{"compound": "V5O4S", "space_group": "P6_3/mmc", "method": "HSE06", "theoretical electronic band gap [eV]": 2.86}
{"compound": "AuScTe2", "space_group": "P-3m1", "method": "HSE06", "theoretical electronic band gap [eV]": 0.32}
{"compound": "CdBi3", "space_group": "Im-3m", "method": "r2SCAN+rVV10", "volume [Å3/atom]": 31.3}
{"compound": "GdCuO3", "space_group": "Pbcm", "method": "r2SCAN", "formation energy from the elements [eV atom⁻¹]": -2.24}
{"compound": "CdSc2O4", "space_group": "Pnma", "method": "r2SCAN", "B_0 [GPa]": 165}
{"compound": "rock-salt tin monophosphide", "system": "(100)-oriented surface", "method": "PBEsol", "surface energy γ [J/m²]": 0.53}
{"compound": "spinel ZnFe2O4", "space_group": "Fd-3m", "lab value": "ZnFe2O4 (α): static permittivity 43", "method": "r2SCAN+U, with HSE06's ε∞", "ε_s": 15.2}
{"compound": "tetragonal bismuth oxyiodide", "lab value": "smallest direct gap 1.94 eV (298 K, optical absorption)", "method": "r2SCAN+rVV10", "theoretical minimum direct band gap [eV]": 2.18}
{"compound": "HgCdO2", "space_group": "C2/m", "method": "a fit to the RPA's screening (on r2SCAN's bands)", "screening parameter [Å⁻¹]": 1.38}
{"compound": "GaAl4As5", "space_group": "R3m", "method": "HSE06", "theoretical electronic band gap [eV]": 2.06}
{"compound": "Li2BiSbSeS3", "space_group": "R3m", "method": "HSE06", "theoretical electronic band gap [eV]": 1.55}
{"compound": "Cs2Rb6AuIn11", "space_group": "R-3c", "system": "temperature: 300", "method": "Boltzmann equation in r2SCAN", "average lattice thermal conductivity at 300 K (r2SCAN) [W/m·K]": 0.26, "minimum principal component of κ_ph(300 K) from the BTE at the r²SCAN level [W/m·K]": 0.25, "lattice thermal conductivity anisotropy ratio κ_max/κ_min at 300 K (BTE, r2SCAN)": 1.02, "⟨Γ/ω⟩ (phonon BTE, r2SCAN, 300 K) [%]": 5.15, "off-diagonal share of the lattice thermal conductivity at 300 K from r2SCAN Boltzmann transport [%]": 30.24}
{"compound": "Ti4Al7B24", "space_group": "P6mm", "method": "r2SCAN", "volume [Å3/atom]": 8.6}
{"compound": "HfTa4AlGe2", "space_group": "I4/mcm", "method": "r2SCAN", "spin polarization P of the electric current (P < 0 for minority spin) [%]": 0.00, "minimum directional plasma frequency [eV]": 2.79, "largest principal plasma frequency [eV]": 3.03, "resistivity × mean free path (ρλ) [10⁻¹⁶ Ω m²]": 22.1, "resistivity × electron MFP, best axis [10⁻¹⁶ Ω m²]": 20.6, "ρλ along the worst axis [10⁻¹⁶ Ω m²]": 25.9}
{"compound": "LaScSi2O4N2", "space_group": "C2/c", "system": "temperature: 300", "method": "Boltzmann equation in PET-MAD, on a structure that the potential relaxed and DFT didn't", "mean lattice thermal conductivity κ_L at 300 K (BTE, machine learning potential) [W/m·K]": 7.04, "lattice thermal conductivity (LTC) along the highest-LTC direction, MLFF-based BTE, 300 K [W/m·K]": 8.74, "lowest principal lattice thermal conductivity (LTC) at 300 K from a phonon BTE calculation with a machine learning potential (MLP) [W/m·K]": 6.08, "lattice thermal conductivity anisotropy ratio κ_max/κ_min at 300 K (BTE, machine-learned potential)": 1.44, "isotropic average of κ_l at 300 K in the absence of isotopic disorder (MLFF-based Boltzmann transport calculation) [W/m·K]": 7.05, "MLIP-predicted mean relative line width of the phonon modes at 300 K from the Peierls-Boltzmann equation [%]": 1.35}
{"compound": "ZrTcGe", "space_group": "P4/nmm", "method": "r2SCAN", "formation energy from the elements [eV atom⁻¹]": -0.56}
{"compound": "Ta2WSb", "space_group": "P4_2/mmc", "method": "r2SCAN+rVV10, with independent particles", "k_film(193 nm)": 2.25, "refractive index n of the film at 193 nm": 1.81, "film thickness required to reach an optical density of 3 at 193 nm [nm]": 47}
{"compound": "Sc3Zr3TaN8", "space_group": "P2/m", "method": "r2SCAN", "formation energy from the elements [eV atom⁻¹]": -1.88}
{"compound": "CuFe4AlS8", "space_group": "P-4", "method": "r2SCAN", "net magnetization [μ_B/atom]": 0.00}
{"compound": "Tl2Mg3Te4", "space_group": "Pnma", "method": "r2SCAN+rVV10", "mass density [g/cm3]": 5.04, "decomposition energy ΔE_d (compound minus competing phases) [meV atom⁻¹]": 93, "cohesive energy per atom [eV atom⁻¹]": 2.95}
{"compound": "WMoO6", "space_group": "P2_1/c", "method": "r2SCAN+U", "mass density [g/cm3]": 5.87, "decomposition energy ΔE_d (compound minus competing phases) [meV atom⁻¹]": 3}
{"compound": "Pb3SbF9", "space_group": "P4/nmm", "method": "r2SCAN+rVV10", "net magnetization [μ_B/atom]": 0.00}
{"compound": "VFeRuAl", "space_group": "F-43m", "system": "temperature: 300", "method": "Boltzmann equation in PET-MAD, on a structure that the potential relaxed and DFT didn't", "mean lattice thermal conductivity κ_L at 300 K (BTE, machine learning potential) [W/m·K]": 34.82, "lattice thermal conductivity (LTC) along the highest-LTC direction, MLFF-based BTE, 300 K [W/m·K]": 34.82, "lowest principal lattice thermal conductivity (LTC) at 300 K from a phonon BTE calculation with a machine learning potential (MLP) [W/m·K]": 34.82, "lattice thermal conductivity anisotropy ratio κ_max/κ_min at 300 K (BTE, machine-learned potential)": 1.00, "isotropic average of κ_l at 300 K in the absence of isotopic disorder (MLFF-based Boltzmann transport calculation) [W/m·K]": 38.20, "MLIP-predicted mean relative line width of the phonon modes at 300 K from the Peierls-Boltzmann equation [%]": 0.30}
{"compound": "TiTaWRe", "space_group": "F-43m", "method": "r2SCAN", "theoretical electronic band gap [eV]": 0.00}
{"compound": "Ti3Ta2Ge3", "space_group": "P6_3/mcm", "method": "r2SCAN", "theoretical electronic band gap [eV]": 0.00}
{"compound": "Cu2SeO4", "space_group": "P2_13", "system": "temperature: 300", "method": "Boltzmann equation in PET-MAD, on a structure that the potential relaxed and DFT didn't", "coherence fraction κ_C/κ_L at 300 K (MLIP, BTE) [%]": 50.00, "proportion of heat-carrying phonon scattering due to 4-phonon interactions at 300 K (Peierls-Boltzmann equation, machine-learning force field) [%]": 20.0, "Λ at κ_cum/κ_L = 0.5 (MLP-based phonon BTE, 300 K) [nm]": 10.5, "MLIP lattice thermal conductivity in the a direction at 300 K from the phonon BTE [W/m·K]": 0.86, "κ_lat along the b axis at 300 K from the phonon Boltzmann equation with a machine-learned potential [W/m·K]": 0.86, "κ_ph ∥ c (300 K, BTE, ML potential) [W/m·K]": 0.86}
{"compound": "TlLaTeSe", "space_group": "F-43m", "system": "(111)-oriented surface", "method": "r2SCAN", "surface energy γ [J/m²]": 0.42}
{"compound": "calcite-type gallium borate", "space_group": "R-3c", "method": "r2SCAN", "B_0 [GPa]": 215}
{"compound": "monocalcium aluminate", "space_group": "P2_1/c", "method": "HSE06", "theoretical electronic band gap [eV]": 6.26}
{"compound": "LiAg2Ge", "space_group": "Fm-3m", "system": "spin-orbit: if heavy", "method": "linear response in r2SCAN", "electron-phonon coupling constant λ": 0.52}
{"compound": "YbPdSn2", "space_group": "Cmcm", "method": "r2SCAN, from the Fermi surface", "average plasma frequency [eV]": 3.85}
{"compound": "Si13F42", "space_group": "Pm", "method": "HSE06", "theoretical minimum direct band gap [eV]": 3.14, "mass density [g/cm3]": 1.73, "decomposition energy ΔE_d (compound minus competing phases) [meV atom⁻¹]": 51}